Q: What does DFT (r2SCAN) give for rhombohedral In₂Sn (R3̄m)?
A: The main component V_zz of the EFG tensor at In is -4.04 ×10²¹ V/m², the In quadrupolar asymmetry parameter η_Q is 0.01, the abs(C_Q) for In is 75.5 MHz, the In NQR frequency ν_NQR (highest line) is 12.6 MHz, the main component V_zz of the EFG tensor at Sn is -12.3 ×10²¹ V/m² and the Sn quadrupolar asymmetry parameter η_Q is 0.00.

Task: estimate the r2SCAN+rVV10 result for triclinic C₁₁H₁₁NO₃S (P1̄).
Answer: main component V_zz of the EFG tensor at N -7.72 ×10²¹ V/m², N quadrupolar asymmetry parameter η_Q 0.06, abs(C_Q) for N 3.81 MHz, N NQR frequency ν_NQR (highest line) 2.91 MHz, main component V_zz of the EFG tensor at S -18.4 ×10²¹ V/m² and S quadrupolar asymmetry parameter η_Q 0.93

Q: What does r2SCAN+U+rVV10 give for rhombohedral Tl₂AgMoCl₆ (R3̄m)?
A: The main component V_zz of the EFG tensor at Ag is -0.81 ×10²¹ V/m² and the Ag quadrupolar asymmetry parameter η_Q is 0.03.

Q: What does DFT (r2SCAN) give for orthorhombic CuGa₅ (Cmmm)?
A: The main component V_zz of the EFG tensor at Cu is 1.28 ×10²¹ V/m², the Cu quadrupolar asymmetry parameter η_Q is 0.76, the abs(C_Q) for Cu is 6.83 MHz and the Cu NQR frequency ν_NQR (highest line) is 3.73 MHz.

Task: estimate the r2SCAN+rVV10 result for tetragonal Tl₂MnSiSe₄ (I4̄2m).
Answer: main component V_zz of the EFG tensor at Si -0.094 ×10²¹ V/m², Si quadrupolar asymmetry parameter η_Q 0.00, main component V_zz of the EFG tensor at Se 22.4 ×10²¹ V/m² and Se quadrupolar asymmetry parameter η_Q 0.07

Q: What does r2SCAN+U give for YUCl6 (R-3)?
A: The main component V_zz of the EFG tensor at Y is -0.42 ×10²¹ V/m², the Y quadrupolar asymmetry parameter η_Q is 0.00, the main component V_zz of the EFG tensor at Cl is 6.11 ×10²¹ V/m², the Cl quadrupolar asymmetry parameter η_Q is 0.35, the abs(C_Q) for Cl is 12.1 MHz and the Cl NQR frequency ν_NQR (highest line) is 6.16 MHz.

Q: What does DFT (r2SCAN) give for Sr2Ta5O9 (P4/mmm)?
A: The main component V_zz of the EFG tensor at Sr is -0.20 ×10²¹ V/m², the Sr quadrupolar asymmetry parameter η_Q is 0.00, the abs(C_Q) for Sr is 1.46 MHz and the Sr NQR frequency ν_NQR (highest line) is 0.243 MHz.

Task: estimate the r2SCAN+U result for orthorhombic Bi₂Ga₂Cr₂O₉ (Pbam).
Answer: main component V_zz of the EFG tensor at Bi -54.0 ×10²¹ V/m², Bi quadrupolar asymmetry parameter η_Q 0.13, abs(C_Q) for Bi 551 MHz, Bi NQR frequency ν_NQR (highest line) 91.8 MHz, main component V_zz of the EFG tensor at Ga -3.97 ×10²¹ V/m² and Ga quadrupolar asymmetry parameter η_Q 0.24

Q: What does r2SCAN+rVV10 give for Tl4PoSe5 (I4/m)?
A: The main component V_zz of the EFG tensor at Tl is 7.29 ×10²¹ V/m², the Tl quadrupolar asymmetry parameter η_Q is 0.97, the main component V_zz of the EFG tensor at Po is -42.1 ×10²¹ V/m² and the Po quadrupolar asymmetry parameter η_Q is 0.00.

Q: What does DFT (r2SCAN) give for orthorhombic MgZnS₂ (Pna2₁)?
A: The main component V_zz of the EFG tensor at Mg is 0.15 ×10²¹ V/m², the Mg quadrupolar asymmetry parameter η_Q is 0.60, the abs(C_Q) for Mg is 0.722 MHz, the Mg NQR frequency ν_NQR (highest line) is 0.204 MHz, the main component V_zz of the EFG tensor at Zn is 0.15 ×10²¹ V/m² and the Zn quadrupolar asymmetry parameter η_Q is 0.29.

Task: estimate the DFT (r2SCAN) result for Y3Mg3RhAl2 (P-62m).
Answer: main component V_zz of the EFG tensor at Y -3.95 ×10²¹ V/m², Y quadrupolar asymmetry parameter η_Q 0.66, main component V_zz of the EFG tensor at Mg -0.35 ×10²¹ V/m², Mg quadrupolar asymmetry parameter η_Q 0.47, abs(C_Q) for Mg 1.69 MHz and Mg NQR frequency ν_NQR (highest line) 0.486 MHz

Task: estimate the DFT (r2SCAN) result for orthorhombic FePd₅Cu₂ (Fmm2).
Answer: main component V_zz of the EFG tensor at Fe -0.63 ×10²¹ V/m², Fe quadrupolar asymmetry parameter η_Q 0.80, main component V_zz of the EFG tensor at Cu -0.99 ×10²¹ V/m², Cu quadrupolar asymmetry parameter η_Q 0.97, abs(C_Q) for Cu 5.24 MHz and Cu NQR frequency ν_NQR (highest line) 3.00 MHz

Q: What does DFT (r2SCAN) give for rhombohedral BaSr₂Mg₂In₂ (R3̄m)?
A: The main component V_zz of the EFG tensor at In is 3.85 ×10²¹ V/m², the In quadrupolar asymmetry parameter η_Q is 0.00, the abs(C_Q) for In is 71.9 MHz and the In NQR frequency ν_NQR (highest line) is 12.0 MHz.

Q: What does DFT (r2SCAN) give for tetragonal VNi₁₂Ga₃ (P4/mmm)?
A: The main component V_zz of the EFG tensor at V is 0.96 ×10²¹ V/m², the V quadrupolar asymmetry parameter η_Q is 0.00, the abs(C_Q) for V is 1.21 MHz and the V NQR frequency ν_NQR (highest line) is 0.259 MHz.

Q: What does DFT (r2SCAN) give for orthorhombic Mg₃PdGa (Pmmn)?
A: The main component V_zz of the EFG tensor at Pd is 3.52 ×10²¹ V/m², the Pd quadrupolar asymmetry parameter η_Q is 0.85, the abs(C_Q) for Pd is 56.2 MHz, the Pd NQR frequency ν_NQR (highest line) is 15.2 MHz, the main component V_zz of the EFG tensor at Ga is 5.43 ×10²¹ V/m² and the Ga quadrupolar asymmetry parameter η_Q is 0.27.

Q: What does DFT (r2SCAN) give for Sc2RuZn4 (P4/nmm)?
A: The main component V_zz of the EFG tensor at Ru is 19.0 ×10²¹ V/m², the Ru quadrupolar asymmetry parameter η_Q is 0.00, the abs(C_Q) for Ru is 211 MHz, the Ru NQR frequency ν_NQR (highest line) is 63.4 MHz, the main component V_zz of the EFG tensor at Zn is -4.30 ×10²¹ V/m² and the Zn quadrupolar asymmetry parameter η_Q is 0.70.

Task: estimate the r2SCAN+U result for monoclinic PbCrF₅ (C2/c).
Answer: main component V_zz of the EFG tensor at Pb -11.7 ×10²¹ V/m², Pb quadrupolar asymmetry parameter η_Q 0.87, main component V_zz of the EFG tensor at Cr -5.24 ×10²¹ V/m², Cr quadrupolar asymmetry parameter η_Q 0.86, abs(C_Q) for Cr 19.0 MHz and Cr NQR frequency ν_NQR (highest line) 10.6 MHz

Task: estimate the r2SCAN+rVV10 result for monoclinic Tl₃Mn₂PuSe₆ (C2/m).
Answer: main component V_zz of the EFG tensor at Mn 0.56 ×10²¹ V/m², Mn quadrupolar asymmetry parameter η_Q 0.13, abs(C_Q) for Mn 4.49 MHz and Mn NQR frequency ν_NQR (highest line) 1.34 MHz

Task: estimate the DFT (r2SCAN) result for monoclinic NiAsSe (P2₁/c).
Answer: main component V_zz of the EFG tensor at Ni 2.26 ×10²¹ V/m², Ni quadrupolar asymmetry parameter η_Q 0.15, abs(C_Q) for Ni 8.84 MHz, Ni NQR frequency ν_NQR (highest line) 4.44 MHz, main component V_zz of the EFG tensor at As 19.6 ×10²¹ V/m² and As quadrupolar asymmetry parameter η_Q 0.25

Q: What does r2SCAN+U give for monoclinic K₂PuI₄Br₂ (C2/m)?
A: The main component V_zz of the EFG tensor at K is -0.97 ×10²¹ V/m², the K quadrupolar asymmetry parameter η_Q is 0.15, the abs(C_Q) for K is 1.41 MHz, the K NQR frequency ν_NQR (highest line) is 0.706 MHz, the main component V_zz of the EFG tensor at I is 17.2 ×10²¹ V/m² and the I quadrupolar asymmetry parameter η_Q is 0.43.

Task: estimate the DFT (r2SCAN) result for YFeSi (Pnma).
Answer: main component V_zz of the EFG tensor at Y 1.42 ×10²¹ V/m², Y quadrupolar asymmetry parameter η_Q 0.65, main component V_zz of the EFG tensor at Fe -3.41 ×10²¹ V/m², Fe quadrupolar asymmetry parameter η_Q 0.62, main component V_zz of the EFG tensor at Si 1.59 ×10²¹ V/m² and Si quadrupolar asymmetry parameter η_Q 0.01

Task: estimate the DFT (r2SCAN) result for orthorhombic Zr₂Au₄Al₃ (Cmce).
Answer: main component V_zz of the EFG tensor at Zr 5.84 ×10²¹ V/m², Zr quadrupolar asymmetry parameter η_Q 0.37, abs(C_Q) for Zr 24.9 MHz and Zr NQR frequency ν_NQR (highest line) 7.27 MHz

Q: What does DFT (r2SCAN) give for SrAu6Ge4 (I-42m)?
A: The main component V_zz of the EFG tensor at Sr is 6.98 ×10²¹ V/m², the Sr quadrupolar asymmetry parameter η_Q is 0.00, the abs(C_Q) for Sr is 51.4 MHz, the Sr NQR frequency ν_NQR (highest line) is 8.57 MHz, the main component V_zz of the EFG tensor at Ge is 5.36 ×10²¹ V/m² and the Ge quadrupolar asymmetry parameter η_Q is 0.93.

Q: What does r2SCAN+rVV10 give for monoclinic MgSnN (C2/m)?
A: The main component V_zz of the EFG tensor at Mg is 2.69 ×10²¹ V/m², the Mg quadrupolar asymmetry parameter η_Q is 0.01, the abs(C_Q) for Mg is 13.0 MHz, the Mg NQR frequency ν_NQR (highest line) is 3.89 MHz, the main component V_zz of the EFG tensor at Sn is -21.9 ×10²¹ V/m² and the Sn quadrupolar asymmetry parameter η_Q is 0.00.

Task: estimate the DFT (r2SCAN) result for tetragonal LaIr₂GeAs (P4/nmm).
Answer: main component V_zz of the EFG tensor at La 1.09 ×10²¹ V/m², La quadrupolar asymmetry parameter η_Q 0.00, abs(C_Q) for La 5.43 MHz, La NQR frequency ν_NQR (highest line) 1.16 MHz, main component V_zz of the EFG tensor at Ge -4.14 ×10²¹ V/m² and Ge quadrupolar asymmetry parameter η_Q 0.00

Q: What does DFT (r2SCAN) give for trigonal Ag₃GaAl₆ (P3̄m1)?
A: The main component V_zz of the EFG tensor at Ga is -2.91 ×10²¹ V/m², the Ga quadrupolar asymmetry parameter η_Q is 0.00, the abs(C_Q) for Ga is 12.0 MHz and the Ga NQR frequency ν_NQR (highest line) is 6.02 MHz.

Q: What does DFT (r2SCAN) give for trigonal CsGd(SeO₄)₂ (P3̄)?
A: The main component V_zz of the EFG tensor at Cs is 5.90 ×10²¹ V/m², the Cs quadrupolar asymmetry parameter η_Q is 0.00, the abs(C_Q) for Cs is 0.489 MHz, the Cs NQR frequency ν_NQR (highest line) is 0.105 MHz, the main component V_zz of the EFG tensor at Gd is -5.93 ×10²¹ V/m² and the Gd quadrupolar asymmetry parameter η_Q is 0.00.

Task: estimate the DFT (r2SCAN) result for monoclinic RhInSn₃ (C2/m).
Answer: main component V_zz of the EFG tensor at Rh 1.22 ×10²¹ V/m², Rh quadrupolar asymmetry parameter η_Q 0.20, main component V_zz of the EFG tensor at In 14.9 ×10²¹ V/m², In quadrupolar asymmetry parameter η_Q 0.43, abs(C_Q) for In 278 MHz and In NQR frequency ν_NQR (highest line) 45.6 MHz

Q: What does DFT (r2SCAN) give for triclinic BaAgCr₂O₈ (P1̄)?
A: The main component V_zz of the EFG tensor at Ag is -11.9 ×10²¹ V/m² and the Ag quadrupolar asymmetry parameter η_Q is 0.16.

Task: estimate the DFT (r2SCAN) result for SnGeO4 (I41md).
Answer: main component V_zz of the EFG tensor at Sn 8.27 ×10²¹ V/m², Sn quadrupolar asymmetry parameter η_Q 0.42, main component V_zz of the EFG tensor at Ge 6.80 ×10²¹ V/m², Ge quadrupolar asymmetry parameter η_Q 0.39, abs(C_Q) for Ge 32.2 MHz and Ge NQR frequency ν_NQR (highest line) 5.31 MHz

Task: estimate the r2SCAN+rVV10 result for orthorhombic BaLaMnSe₄ (Cmcm).
Answer: main component V_zz of the EFG tensor at Ba -2.32 ×10²¹ V/m², Ba quadrupolar asymmetry parameter η_Q 0.05, abs(C_Q) for Ba 13.2 MHz, Ba NQR frequency ν_NQR (highest line) 6.62 MHz, main component V_zz of the EFG tensor at La -8.64 ×10²¹ V/m² and La quadrupolar asymmetry parameter η_Q 0.24

Task: estimate the DFT (r2SCAN) result for tetragonal CsSbClF₃ (I4̄2m).
Answer: main component V_zz of the EFG tensor at Sb -33.1 ×10²¹ V/m², Sb quadrupolar asymmetry parameter η_Q 0.01, abs(C_Q) for Sb 434 MHz, Sb NQR frequency ν_NQR (highest line) 130 MHz, main component V_zz of the EFG tensor at Cl 9.09 ×10²¹ V/m² and Cl quadrupolar asymmetry parameter η_Q 0.08